Simulation summary

1. RuHg7Cu16Si8Te24S8(1 1 -1) surface in Cm, No. 8: r²SCAN+rVV10 (remark: may be polar) surface energy per unit area 0.5 J/m²
2. sulfurous anhydride(1 0 0) surface in Aea2, No. 41: r²SCAN+rVV10 surface energy per unit area 0.2 J/m²
3. Bi3Pb5(0 0 1) surface in I4/mcm, No. 140: r²SCAN+rVV10 surface energy per unit area 0.5 J/m²
4. ordered Mg0.5Zn0.5Se(1 0 2) surface in I-42d, No. 122: r²SCAN surface energy per unit area 0.5 J/m²
5. PdNiSi2(1 0 2) surface in Pmn21, No. 31, non-spin-polarized: r²SCAN surface energy per unit area 1.4 J/m²
6. Mg2Sc2Y(1 0 3) surface in I4/mmm, No. 139: r²SCAN surface energy per unit area 1.1 J/m²
7. Au2Cs3(1 0 1) surface in Pnma, No. 62: r²SCAN surface energy per unit area 0.1 J/m²
8. orthorhombic Bi2Se3 in Pnma, (100) surface: r²SCAN+D4 surface energy per unit area 0.2 J/m²
9. Cd7Hg16Mg8BaS32(1 0 3) surface in I-42m, No. 121: r²SCAN surface energy per unit area 0.4 J/m²
10. In3Co(1 0 1) surface in P42/mnm, No. 136, non-spin-polarized: RPBE surface energy per unit area 0.6 J/m²
11. Cd2TeSe in P-4m2, (100) surface: r²SCAN+rVV10 surface energy per unit area 0.4 J/m²
12. In8Ag4Sr(3 1 0) surface in I4/mmm, No. 139: r²SCAN surface energy per unit area 0.6 J/m²